At the PBEsol level, the IrGe(1 1 0) surface (Pnma, No. 62) (thickness t = 6.0 Å) shows an E_surf of 1.82 J/m².
At the PBEsol level, an In_{Sc}^× center (site 3 of 6) in YSc6InN8 (R3m, No. 160) (48-atom simulation cell) shows a theoretical largest gap near EF of 0.397 eV and a theoretical occupied-unoccupied gap of 0.397 eV.
At the RS-DDH level, a Ga_{Sn} center in TlSnCl3 (R-3, No. 148) (sublattice concentration 1/6) (remark: doubtful) shows a theoretical largest gap near EF of 2.004 eV.
According to r2SCAN, Y2Pd5Si2 (P4/mmm, No. 123) has an E_form of -0.99 eV/atom.